{"compound": "carbon substituted for silicon near the interface of SiO2 with the (11-20) face of 4H-SiC", "system": "2.1 Å into the amorphous SiO2 from interface 2, at a site bonded to 4 O", "method": "HISS", "remark": "one site in one model; includes a wider rearrangement of the stack; its rebonding leaves an atom further out short of a bond; involves a charge that breaks a bond of the interface's own; not converged with the cell's size; its depth differs with its charge; the same calculation in HSE06 missed its lab check", "spacing of the (q/q−1) and (q+1/q) charge transition levels, U_eff = ε(q/q−1) − ε(q+1/q), at q = -1 [eV]": 0.62}